Calculated properties

We ran transition-state theory on r2SCAN+rVV10 on the reaction C6H15O3Si* → C6H14O3Si + H* at a full inhibitor layer of trimethoxy(propyl)silane (bound by Si(nPr)(OMe)3 → SiC6H15O3* + ½ H2; 1.9 per nm²) on bare ruthenium(0001) (supercell area of 1.57 nm²) (remark: this method missed its lab check on layers' densities and losses) and found that its Arrhenius activation energy of the forward reaction at 250 °C is 0.58 eV, its logarithmic forward prefactor log10(ν$_f$/s⁻¹) at 250 °C is 13.3, its 250 °C rate constant in the forward direction, as log10(k/s⁻¹) is 7.7, its log10 of the back-reaction rate constant in s⁻¹ at 250 °C is 5.7, its E$_a$ for desorption of the gaseous product (Arrhenius, 250 °C) is 2.14 eV and its log10 A (s⁻¹) for desorption of the gaseous product at 250 °C is 21.7.
When the reaction Ru(dmbd)(CO)3 → RuC9H10O3* (in which its C bonds to the surface's O; Ru(dmbd)(CO)3 = tricarbonyl(2,3-dimethylbutadiene)ruthenium) on bare amorphous HfO$_2$ surface (cell footprint 1.19 nm², gas pressure set to 10 Pa) is calculated with transition-state theory on ωB97M-V//r2SCAN+rVV10 (remark: r2SCAN+rVV10 missed its lab check on sticking probabilities; one patch of a glass that a learned potential made; the product can fall back, so it assumes a further step that takes 1 s), the log10 of the net rate per site in s⁻¹ at 150 °C, ignoring competing reactions is -0.8, the log10 of the net rate per site in s⁻¹ at 250 °C, ignoring competing reactions is -3.5, the log10 of the net rate per site in s⁻¹ at 350 °C, ignoring competing reactions is -5.7 and the log10 of the net rate per site in s⁻¹ at 450 °C, ignoring competing reactions is -7.3.
We ran transition-state theory on rev-vdW-DF2//r2SCAN+rVV10 on the reaction C6H9* + H2 → BuCCH + H* at a full inhibitor layer of 1-hexyne (bound by BuCCH → C6H9* + ½ H2; 6.1 per nm²) on bare copper(111) (cell footprint 1.48 nm², gas pressure set to 10 Pa) (remark: r2SCAN+rVV10 missed its lab check on layers' densities and losses; a higher saddle may lie on the way; a lower path may exist) and found that its log10 of the back-reaction rate constant in s⁻¹ at 250 °C is 1.4 and its log10 of the reaction probability at 250 °C is -14.7.
When (1,3-cyclohexadiene)(methylcyclopentadienyl)iridium adsorbed on a full inhibitor layer of (dimethylamino)trimethylsilane (bound by SiMe3(NMe2) + H* → SiC3H9* + C2H7N; 0.7 per nm²) on methylated amorphous SiO$_2$ with 2.8 Si-CH$_3$/nm² and 1.4 OH/nm² (model of SiOCH) (supercell area of 1.45 nm²) is calculated with r2SCAN+rVV10 (remark: not checked against measurements; one patch of a glass that a learned potential made; the slab may have a lower form), the E$_{ads}$ of the molecule (negative = bound) is -0.67 eV.
When the reaction O-H* + MoF6 → O-MoF5* + HF (with that O pulled off the surface in the product's settled form) on a-InGaZnO$_4$ (6.9 OH/nm²) (supercell area of 1.16 nm²) is calculated with rev-vdW-DF2//r2SCAN+rVV10 (remark: not checked against measurements; one patch of a glass that a learned potential made; the slab has a lower form), the ΔE$_{rxn}$ (separated reactants → separated products, surface annealed) is -0.71 eV.
We ran transition-state theory on r2SCAN+rVV10 on bis(ethylcyclopentadienyl)ruthenium adsorbed on a full inhibitor layer of acetone (bound by acetone → C3H5O* + ½ H2; 3.4 per nm²) on clean (100)-oriented TiN surface (supercell area of 1.78 nm²) (remark: not checked against measurements; with estimated vibrations) and found that its activation energy for molecular desorption from the Arrhenius equation at 250 °C is 0.59 eV, its log10 of the desorption prefactor of the molecularly adsorbed species in s⁻¹ at 250 °C is 18.2, its log10(k$_{des}$/s⁻¹) for molecular desorption at 150 °C is 11.2 and its log10(k$_{des}$/s⁻¹) for molecular desorption at 250 °C is 12.5.
We ran r2SCAN+rVV10 on the reaction O-[C4H12NSi]* + MoCl5 → O-MoCl4* + [C4H12NSi]Cl at a full inhibitor layer of bis(dimethylamino)dimethylsilane (bound by SiMe2(NMe2)2 + H* → SiC4H12N* + C2H7N; 2.0 per nm²), less one molecule per cell, on a-MoO$_3$ surface (4.1 OH nm⁻²) representing the native oxide of molybdenum (supercell area of 1.46 nm²) (remark: not checked against measurements; an unconfirmed saddle; one patch of a glass that a learned potential made) and found that its E$_{TS}$ relative to the separated reactants is 0.25 eV and its activation barrier from the adsorbed state is 1.69 eV.
When the reaction O-H* + HfCl4 → O-HfCl3* + HCl at a full inhibitor layer of aniline (bound by aniline + OH* → C6H6N* + H2O; 4.9 per nm²), less one molecule per cell, on (0001)-oriented wurtzite ZnO with a hydroxyl-terminated surface carrying 5.6 bridged OH groups/nm² (cell footprint 1.44 nm², gas pressure set to 10 Pa) is calculated with transition-state theory on r2SCAN+rVV10 (remark: not checked against measurements; from a constrained structure, not a true saddle; other bonds change too; the polar slab has an unscreened field; the reference layer relaxed to a lower form; the true top may be higher; with estimated vibrations), the log10 of the net rate per site in s⁻¹ at 150 °C, ignoring competing reactions is -10.2, the log10 of the net rate per site in s⁻¹ at 250 °C, ignoring competing reactions is -8.4 and the log10 of the net rate per site in s⁻¹ at 350 °C, ignoring competing reactions is -7.2.
When the reaction MoO2Cl2 → MoO2Cl2* (between the inhibitors) at a full inhibitor layer of octylphosphonic acid (bound by OctPO3H2 → PC8H18O3* + ½ H2; 5.9 per nm²), less one molecule per cell, on bare molybdenum(110) (cell footprint 1.54 nm², gas pressure set to 10 Pa) is calculated with transition-state theory on r2SCAN+rVV10 (remark: not checked against measurements; from a constrained structure, not a true saddle; the reference layer relaxed to a lower form; the top may be a constrained point on the way into the layer; with estimated vibrations), the activation energy of the reaction from the adsorbed state, from the local Arrhenius slope at 400 °C is 1.01 eV, the log10 of the frequency factor for reaction of the adsorbed molecule in s⁻¹ at 400 °C is 11.8, the base-10 logarithm of the unimolecular rate constant from the adsorbed state in s⁻¹ at 400 °C is 4.3 and the log10 of the reaction probability at 400 °C is -6.7.
When the reaction Ru(chd)(CO)2* + H2 → RuH(CO)2(chd·H)* (and then RuC8H10O2 leaves to the gas) on amorphous Al$_2$O$_3$ (7.2 OH·nm⁻²) following chemisorption of Ru(chd)(CO)$_3$ as Ru(chd)(CO)$_2$* + CO (cell footprint 1.11 nm², gas pressure set to 10 Pa) is calculated with transition-state theory on HSE06-D3(BJ)//r2SCAN+rVV10 (remark: not checked against measurements; one patch of a glass that a learned potential made; the saddle covers only part of the step; the saddle may be that of another motion; the slab has a lower form; with estimated vibrations), the base-10 logarithm of the unimolecular rate constant from the adsorbed state in s⁻¹ at 250 °C is 4.8.
We ran transition-state theory on rev-vdW-DF2//r2SCAN+rVV10 on the reaction Ru(dmpd)* + H2 → RuH* + Hdmpd on Cu2O(100) with 5.6 bridging OH per nm² (a model of copper's native oxide), carrying the product of O-H* + Ru(dmpd)2 → O-Ru(dmpd)* + Hdmpd (1.43 nm² cell, gas at 10 Pa) (remark: not checked against measurements; the precursor's own reaction is doubtful; the reference surface relaxed to a lower form) and found that its E$_a$ for desorption of the gaseous product (Arrhenius, 250 °C) is 2.58 eV and its lg(k$_{des}$/s⁻¹) for gaseous product desorption, T = 250 °C is -4.1.
When H2O adsorbed on a full inhibitor layer of acetic acid (bound by AcOH → C2H3O2* + ½ H2; 6.8 per nm²) on bare cobalt(0001) (supercell area of 1.47 nm²) is calculated with r2SCAN+rVV10, the dipole moment change per cell upon adsorption (positive end outward = positive) is -0.24 e Å, the ΔWF upon adsorption is 0.29 eV, the zero-point vibrational energy correction to E$_{ads}$ is 0.12 eV and the adsorption entropy ΔS$_{ads}$ at 250 °C and 1 bar, harmonic approximation is -152 J/(mol K).